HSE06@PBE predicts that antifluorite Li$_{2}$S (+2.4% biaxial (111) strain at constant perpendicular cell length) has a calculated bandgap of 4.29 eV. rVV10 predicts that HfZrN2 (R3m) has a calculated bandgap of 0.00 eV.